compound  space group  method  width of the hyperbolic energy window [eV]  chroma C*  color coordinate L*  a*  CIE 1976 colour parameter b*  minimum plasma energy over polarizations [eV]
Zr3In2Pb3C2  R-3m, no. 166  DFT (r2SCAN)  0.00  2  85  -2  0.00  2.60